- monoclinic Ta2AlLaO8 [Cm]: HISS calculated largest eigenvalue gap in the neighborhood of the Fermi level 5.762 eV, calculated gap between the highest occupied and lowest unoccupied levels 5.762 eV
- rhombohedral InScSe2 [R-3m]: PBEsol lowest optical phonon frequency at Γ (imaginary shown as negative) 55.25 cm^-1
- hexagonal In3Zr5 [P63/mcm], neutral vacant In site (Va_{In}), 32-atom supercell: HSE06 N(E) within ~0.4 eV of EF 0.743 states/eV per atom
- tetragonal Al5Ir4Nb [P4/mmm]: optB88-vdW N(E) within ~0.2 eV of EF 0.252 states/eV per atom
- RbBS2 [R-3c], (11-20) surface, 7.9 Å film: HISS+SOC calculated Eg (direct) 4.146 eV
- monoclinic SnCu2Ca2 [C2/c]: PBEsol N(E) within ~0.4 eV of EF 0.390 states/eV per atom, polycrystalline shear modulus in the Voigt-Reuss-Hill approximation 28.21 GPa, modulus of elasticity (Hill average) 72.69 GPa, VRH Poisson's ratio 0.288, polycrystalline longitudinal sound velocity 4.317 km s⁻¹, vt (polycrystal) 2.355 km s⁻¹
- tetragonal GaRh6V [P4/mmm], neutral vacant Rh site (Va_{Rh}) (next to 8 Rh and 4 V), 32-atom supercell: HSE06 N(E) within ~0.4 eV of EF 0.537 states/eV per atom
- orthorhombic NiScSi3 [Cmmm], (100) slab, 3.8 Å thin film: HSE06 electron work function 4.8 eV
- triclinic Bi5InMg6 [P-1]: HSE06 (remark: doubtful: it includes the strain energy of another functional's geometry) E_form -0.2 eV/atom
- tetragonal La4CaTe5 [I4/m], I on the Te site (I_{Te}) (next to 1 Ca and 5 La), 1 out of 15: LDA N(E) within ~0.4 eV of EF 0.541 states/eV per atom
- CdSiPAs [Cc]: HSE06 calculated VBM–CBM gap 1.9 eV
- monoclinic Hf2VSeS5 [Cm]: HSE06 (remark: doubtful: it includes the strain energy of another functional's geometry) E_form -1.4 eV/atom